r2SCAN on r2SCAN+rVV10 geometries gives a Si atom (bonded to H and 3 N) of intact adsorbed SiH(NMe2)3 on dried amorphous SiO2, with strained, exposed Si and 1.4 free OH per nm² (coverage 0.69 per nm²) (remark: one small patch, and a learned potential made the glass; the surface is metastable, as it has a lower form; at best metastable, as a reacted form is lower) a ground-state Bader charge of Si of 2.95 e, a final-state Bader charge of Si, including the core-hole charge of 2.65 e and an adsorbate Bader electron gain in the core-hole state (overstates charge transfer) of 0.10.
r2SCAN on r2SCAN+rVV10 geometries predicts that a surface Si atom (bonded to Cl and 2 Si, and to O of the adsorbate; 1.9 Å below the adsorbate-free surface's top heavy atom; one of 2 alike) beside reacted SOCl2 (split into Cl2S (with no bond to the surface) and O (on Si)) on Cl–Si(100)(2×1) with one Si–Cl bond per dimer atom (areal coverage of 0.85 per square nanometer) (remark: other products may be lower) has a ground-state Bader charge of Si of 1.58 e and a final-state Bader charge of Si, including the core-hole charge of 0.68 e.